Simulation summary

orthorhombic NiGe in Pnma, dilute Au solute | r2SCAN | E_sol(Au_Ge) 0.83 eV | E_sol(Au_Ge) at the solubility limit 0.83 eV | relaxation volume of Au on the Ge site 3.5 Å3 | Au_Ge–vacancy binding energy 0.39 eV